First-principles data

Within RPBE//r2SCAN+rVV10, the etch step (*O)2Si(OH)2 + H2O(g) + H2O(g) → (*O)Si(OH)3 + *OH + H2O(g) (H2O breaking the Si-O back bond, with a second H2O as the proton's relay) on amorphous SiO2 (4.1 OH/nm²) (initial d(Si–O) = 1.60, 1.63, 1.64, 1.64 Å at one Si site, 1.45 nm² supercell) (remark: r2SCAN+rVV10 missed its lab check on barriers; a higher saddle may lie on the way; one patch of a glass that a learned potential made; one site of one small amorphous model; the surface is metastable, as it has a lower form) is found to have a transition-state energy relative to the adsorbed products of 0.96 eV.